| Crystal | Symmetry | Method | Calculated band gap E_g [eV] |
|---|---|---|---|
| monoclinic HgCdO2 | C2/m | r2SCAN+rVV10 | 1.05 |
| cubic NaTaF6 | Fm-3m | hybrid DFT (HSE06) | 8.68 |